{"formula": "lanthanum niobate", "sg": "P2/c", "case": "hole transport", "xc": "HSE06 with spin–orbit coupling", "Seebeck coefficient at 900 K (doping 1e+18 per cm³) [μV/K]": 792, "Seebeck coefficient at 900 K (doping 1e+19 per cm³) [μV/K]": 594, "Seebeck coefficient at 900 K (doping 1e+20 per cm³) [μV/K]": 397, "Seebeck coefficient at 900 K (doping 1e+21 per cm³) [μV/K]": 209}
{"formula": "Cu7Ag", "sg": "P4/mmm", "xc": "DFT (r2SCAN)", "highest mode slope [cm-1/GPa]": 3.7, "highest mode Gruneisen parameter": 2.38, "least Gruneisen parameter of modes from 50 cm-1": 1.92, "bulk modulus [GPa]": 152}